Computed values

Ag$_{12}$Cd$_{12}$ScGa$_{11}$Te$_{36}$ [Cm, no. 8], spin-restricted / r2SCAN+rVV10 / formation energy -0.38 eV atom⁻¹
Ti$_{2}$C [P6$_{3}$mc, no. 186], spin-restricted / r2SCAN / formation energy -0.71 eV atom⁻¹
Ni$_{6}$Sn$_{2}$C [Fm-3m, no. 225] / PBEsol / formation energy -0.17 eV atom⁻¹
Y$_{4}$Pt$_{9}$Al$_{24}$ [Amm2, no. 38] / r2SCAN / formation energy -0.99 eV atom⁻¹
CeZr$_{2}$N$_{4}$ [Cmcm, no. 63] / r2SCAN / formation energy -1.76 eV atom⁻¹
Zr$_{2}$OsPd$_{2}$Hg$_{2}$ [I4/mmm, no. 139] / r2SCAN / formation energy -0.45 eV atom⁻¹
Ta2Nb2PbSe [Pmma] / r2SCAN / formation energy -0.24 eV atom⁻¹
Cs$_{2}$Te$_{2}$ [Cmce, no. 64] / r2SCAN+rVV10 / formation energy -1.04 eV atom⁻¹